- tetragonal Ca5OSb3 [I4/mcm]: r²SCAN+rVV10 width of hyperbolic range 0.53 eV, mean interband ε2 from 800 to 2500 nm 1.3
- Mg2Pd4CuSb [R-3m]: r2SCAN width of hyperbolic range 0.00 eV, mean interband ε2 from 800 to 2500 nm 36